Computed values

When TaSbO$_5$ in P2/m is calculated with DFT (PBEsol), the heat of formation is -2.09 eV per atom.

When TaZrSe4 in P2/m is calculated with PBE+D3(BJ), the heat of formation is -1.05 eV per atom.

When GeSc2Se4 in I-4m2 is calculated with DFT (PBE), the crystal density is 4.767 g/cm³, the ⟨d$_{NN}$⟩ is 2.693 Å, the unit-cell edge length a is 5.512 Å, the lattice constant c is 10.97 Å and the mean radius of the first coordination shell around the selenium site is 2.747 Å.

We ran hybrid DFT (HSE06) on RbMgF$_3$ in Pm-3m (at the lattice parameters of KMgF$_3$) and found that its calculated bandgap is 10.07 eV.

We ran DFT (LDA) on ZnSnSi$_2$O$_7$ in C2 and found that its hole effective mass (harmonic mean over directions) is 2.101 m_0.

We ran vdW-DF-C09 on AuPd$_3$In$_4$ in P3m1 (remark: doubtful: it includes the strain energy of another functional's geometry) and found that its heat of formation is -0.15 eV per atom.

When FeCoPtNi$_5$ in P4/mmm is calculated with EAM (force field), the frequency of the lowest Γ-point optical mode (negative values denote imaginary frequencies) is 116.5 1/cm.

When HfCo$_3$P$_2$ in P6/mmm is calculated with DFT (PBE), the unit-cell edge length a is 4.984 Å, the lattice constant c is 3.440 Å, the crystal density is 9.361 g/cm³ and the ⟨d$_{NN}$⟩ is 2.348 Å.